First-principles data

The reaction Mo(C6H6)2 → C12H11Mo* + H* (by C-H scission) at a full inhibitor layer of aniline (bound by aniline → C6H6N* + ½ H2; 2.0 per nm²) on W (110), bare (1.48 nm² cell, gas at 10 Pa) was studied in transition-state theory on rev-vdW-DF2//r²SCAN+rVV10 (remark: not checked against measurements; a spectator ligand has slipped on or left its metal; a structure isn't fully relaxed; an unconfirmed saddle; assumes that the H is carried off; other bonds change too; with estimated vibrations), where its log₁₀ of the net reaction rate per surface site (s⁻¹) at 150 °C, side reactions ignored equals -4.6, its log₁₀ of the net reaction rate per surface site (s⁻¹) at 250 °C, side reactions ignored equals -3.9 and its log₁₀ of the net reaction rate per surface site (s⁻¹) at 350 °C, side reactions ignored equals -3.3. The reaction O-H* + Hf(OtBu)4 → O-Hf(OtBu)3* + tBuOH (Hf(OtBu)4 = tetrakis(tert-butoxo)hafnium) at a full inhibitor layer of acetylacetone (enol) (bound by Hacac + OH* → C5H7O2* + H2O; 3.3 per nm²), less one molecule per cell, on amorphous HfO2 with 6.7 OH/nm² (1.19 nm² cell, gas at 10 Pa) was studied in transition-state theory on optB88-vdW//r²SCAN+rVV10 (remark: not checked against measurements; a surface atom is drawn up, over an unknown barrier; an unconfirmed saddle; crowded by its periodic images; one patch of a glass that a learned potential made; with estimated vibrations), where its log₁₀ of the net reaction rate per surface site (s⁻¹) at 150 °C, side reactions ignored equals -14.8, its log₁₀ of the net reaction rate per surface site (s⁻¹) at 250 °C, side reactions ignored equals -13.5 and its log₁₀ of the net reaction rate per surface site (s⁻¹) at 350 °C, side reactions ignored equals -12.7. Within transition-state theory on r²SCAN+rVV10, the reaction O-H* + Ru(EtCp)2 → O-Ru(EtCp)* + EtCpH (Ru(EtCp)2 = bis(ethylcyclopentadienyl)ruthenium) at a full inhibitor layer of (dimethylamino)trimethylsilane (bound by SiMe3(NMe2) + H* → SiC3H9* + C2H7N; 0.7 per nm²) on methylated amorphous SiO2 (a model of SiOCH), with 2.8 Si-CH3 and 1.4 OH per nm² (1.45 nm² cell, gas at 10 Pa) (remark: not checked against measurements; one patch of a glass that a learned potential made; the slab may have a lower form; with estimated vibrations) is found to have a log₁₀ of the net reaction rate per surface site (s⁻¹) at 150 °C, side reactions ignored of -24.7, a log₁₀ of the net reaction rate per surface site (s⁻¹) at 250 °C, side reactions ignored of -19.2 and a log₁₀ of the net reaction rate per surface site (s⁻¹) at 350 °C, side reactions ignored of -15.6. The reaction N-H* + HfCl4 → N-HfCl3* + HCl at a full inhibitor layer of butyltrihydroxysilane (bound by Si(nBu)(OH)3 + NH2* → SiC4H11O3* + NH3; 3.4 per nm²), less one molecule per cell, on NH2/NH-terminated amorphous Si3N4 (4.3 NH2/nm², 4.3 NH/nm²) (1.16 nm² cell, gas at 10 Pa) was studied in transition-state theory on optB88-vdW//r²SCAN+rVV10 (remark: not checked against measurements; an unconfirmed saddle; its edge-sharing tetrahedra may be unusually reactive; one patch of a glass that a learned potential made; the reference layer relaxed to a lower form; the separated products may be too high; the slab has a lower form; with estimated vibrations), where its log₁₀ of the net reaction rate per surface site (s⁻¹) at 150 °C, side reactions ignored equals -10.7, its log₁₀ of the net reaction rate per surface site (s⁻¹) at 250 °C, side reactions ignored equals -5.5 and its log₁₀ of the net reaction rate per surface site (s⁻¹) at 350 °C, side reactions ignored equals -2.7. Within transition-state theory on r²SCAN+rVV10, the reaction O-H* + MoCl5 → O-MoCl4* + HCl at a full inhibitor layer of pivalic acid (bound by tBuCOOH + OH* → C5H9O2* + H2O; 3.6 per nm²), less one molecule per cell, on amorphous Al2O3 with 7.2 OH/nm² (1.11 nm² cell, gas at 10 Pa) (remark: not checked against measurements; from a constrained structure, not a true saddle; one patch of a glass that a learned potential made; the slab has a lower form; the true top may be higher; with estimated vibrations) is found to have a log₁₀ of the net reaction rate per surface site (s⁻¹) at 250 °C, side reactions ignored of -5.5, a log₁₀ of the net reaction rate per surface site (s⁻¹) at 400 °C, side reactions ignored of -4.8 and a log₁₀ of the net reaction rate per surface site (s⁻¹) at 550 °C, side reactions ignored of -4.4. Within transition-state theory on optB88-vdW//r²SCAN+rVV10, the reaction MoO2Cl2 → MoOCl2* + O* at a full inhibitor layer of methanethiol (bound by MeSH → CH3S* + ½ H2; 7.8 per nm²), less one molecule per cell, on Mo (110), bare (1.54 nm² cell, gas at 10 Pa) (remark: not checked against measurements; a higher saddle may lie on the way; the inhibitors move aside, over an unknown barrier; the product can fall back, so it assumes a further step that takes 1 s; with estimated vibrations) is found to have a log₁₀ of the net reaction rate per surface site (s⁻¹) at 250 °C, side reactions ignored of 1.7, a log₁₀ of the net reaction rate per surface site (s⁻¹) at 400 °C, side reactions ignored of 1.3 and a log₁₀ of the net reaction rate per surface site (s⁻¹) at 550 °C, side reactions ignored of -0.2. The reaction [C4H7O]* + Ru(tmm)(CO)3 → [C4H7O]Ru(tmm)(CO)2* + CO (Ru(tmm)(CO)3 = tricarbonyl(trimethylenemethane)ruthenium) at a full inhibitor layer of butanal (bound by butanal → C4H7O* + ½ H2; 3.8 per nm²), less one molecule per cell, on Ru (0001), bare (1.57 nm² cell, gas at 10 Pa) was studied in transition-state theory on optB88-vdW//r²SCAN+rVV10 (remark: not checked against measurements; from a constrained structure, not a true saddle; the separated products may be too high; with estimated vibrations), where its log₁₀ of the net reaction rate per surface site (s⁻¹) at 150 °C, side reactions ignored equals 0.2, its log₁₀ of the net reaction rate per surface site (s⁻¹) at 250 °C, side reactions ignored equals 0.1 and its log₁₀ of the net reaction rate per surface site (s⁻¹) at 350 °C, side reactions ignored equals 0.1. The reaction [C6H4N3]* + Ru(tmm)(CO)3 → [C6H4N3]Ru(tmm)(CO)2* + CO (Ru(tmm)(CO)3 = tricarbonyl(trimethylenemethane)ruthenium) at a full inhibitor layer of benzotriazole (bound by benzotriazole → C6H4N3* + ½ H2; 4.7 per nm²) on bare Cu(111) (1.48 nm² cell, gas at 10 Pa) was studied in transition-state theory on rev-vdW-DF2//r²SCAN+rVV10 (remark: not checked against measurements; from a constrained structure, not a true saddle; the final products' energy is unknown; with estimated vibrations), where its log₁₀ of the net reaction rate per surface site (s⁻¹) at 150 °C, side reactions ignored equals -47.5, its log₁₀ of the net reaction rate per surface site (s⁻¹) at 250 °C, side reactions ignored equals -38.6 and its log₁₀ of the net reaction rate per surface site (s⁻¹) at 350 °C, side reactions ignored equals -32.5. The reaction PH2(tBu) → C4H10P* + H* (by P-H scission, with the H going to the surface's N or O, opening one of the surface's Si-N bonds; PH2(tBu) = (tert-butyl)phosphine) on amorphous Si2N2O surface model with NH2, OH and NH groups at respective areal densities of 1.7, 3.4 and 3.4 nm⁻² (1.18 nm² cell, gas at 10 Pa) was studied in transition-state theory on ωB97M-V//r²SCAN+rVV10 (remark: r2SCAN+rVV10 missed its lab check on sticking probabilities; its edge-sharing tetrahedra may be unusually reactive; one patch of a glass that a learned potential made; the product can fall back, so it assumes a further step that takes 1 s; the slab has a lower form), where its log₁₀ of the net reaction rate per surface site (s⁻¹) at 150 °C, side reactions ignored equals -17.7, its log₁₀ of the net reaction rate per surface site (s⁻¹) at 250 °C, side reactions ignored equals -14.4, its log₁₀ of the net reaction rate per surface site (s⁻¹) at 350 °C, side reactions ignored equals -12.2 and its log₁₀ of the net reaction rate per surface site (s⁻¹) at 450 °C, side reactions ignored equals -11.2. The reaction Hf(OiPr)4 → Hf(OiPr)3* + OiPr* (Hf(OiPr)4 = tetraisopropoxohafnium) on amorphous TiO2 with 4.1 OH/nm² (1.46 nm² cell, gas at 10 Pa) was studied in transition-state theory on HSE06-D3(BJ)//r²SCAN+rVV10 (remark: r2SCAN+rVV10 missed its lab check on sticking probabilities; a lower path may exist; one patch of a glass that a learned potential made; the product can fall back, so it assumes a further step that takes 1 s), where its log₁₀ of the net reaction rate per surface site (s⁻¹) at 150 °C, side reactions ignored equals -3.2, its log₁₀ of the net reaction rate per surface site (s⁻¹) at 250 °C, side reactions ignored equals -2.3, its log₁₀ of the net reaction rate per surface site (s⁻¹) at 350 °C, side reactions ignored equals -1.6 and its log₁₀ of the net reaction rate per surface site (s⁻¹) at 450 °C, side reactions ignored equals -1.3.